Computed values

Formula; Symmetry; Method; Result
Nb5Ba2O9; P4/mmm; r²SCAN, from the optical spectrum; ωp,intra 3.07 eV
HfS2; I4_1/amd; r²SCAN+rVV10; magnetic moment per atom 0.0 Bohr magnetons per atom